Calculated properties

We ran r²SCAN+rVV10 on MoOCl4 adsorbed on a full inhibitor layer of trimethoxy(propyl)silane (bound by Si(nPr)(OMe)3 + H* → SiC5H13O2* + CH4O; 2.8 per nm²), less one molecule per cell, on a-SiO2 with an OH site density of 4.1 sites/nm² (1.45 nm² cell) (remark: one patch of a glass that a learned potential made; the slab has a lower form) and found that its shortest Mo–O distance between the molecule and the surface (Mo in the molecule, O in the surface) is 2.70 Å, its vertical position of the precursor's Mo atom relative to the topmost non-hydrogen atom of the unperturbed layer, positive above is -2.1 Å and its total Bader charge of the adsorbed molecule is -0.04 e.
We ran r²SCAN+rVV10 on MoOF4 adsorbed on amorphous WO3 with 4.1 OH per nm² (a model of tungsten's native oxide) (1.46 nm² cell) (remark: one patch of a glass that a learned potential made) and found that its shortest Mo–O distance between the molecule and the surface (Mo in the molecule, O in the surface) is 2.29 Å, its shortest F–H distance between the molecule and the surface (F in the molecule, H in the surface) is 1.70 Å and its total Bader charge of the adsorbed molecule is -0.05 e.
We ran r²SCAN+rVV10 on MoOF4 adsorbed on amorphous MoO3 with 4.1 OH per nm² (a model of molybdenum's native oxide) (1.46 nm² cell) (remark: one patch of a glass that a learned potential made) and found that its shortest Mo–O distance between the molecule and the surface (Mo in the molecule, O in the surface) is 2.29 Å, its shortest F–H distance between the molecule and the surface (F in the molecule, H in the surface) is 1.74 Å, its maximum relative elongation of the molecule's Mo–F bonds on adsorption is 4 % and its total Bader charge of the adsorbed molecule is -0.05 e.
When tricarbonyl(cycloheptatriene)molybdenum adsorbed on a full inhibitor layer of bis(dimethylamino)dimethylsilane (bound by SiMe2(NMe2)2 + H* → SiC4H12N* + C2H7N; 1.8 per nm²), less one molecule per cell, on amorphous Al2O3 with 7.2 OH per nm² (1.11 nm² cell) is calculated with r²SCAN+rVV10 (remark: one patch of a glass that a learned potential made; the slab has a lower form), the shortest Mo–O distance between the molecule and the surface (Mo in the molecule, O in the surface) is 2.32 Å, the shortest O–Al distance between the molecule and the surface (O in the molecule, Al in the surface) is 2.03 Å, the vertical position of the precursor's Mo atom relative to the topmost non-hydrogen atom of the unperturbed layer, positive above is -0.5 Å and the total Bader charge of the adsorbed molecule is -0.09 e.